When cubic H1 Na3 Te1 in Pm-3m (start: r²SCAN, carriers: holes) is calculated with G0W0@r2SCAN, with spin-orbit coupling where it matters, averaged at 300 K, the average effective mass of holes in one-shot GW is 0.93 m_e.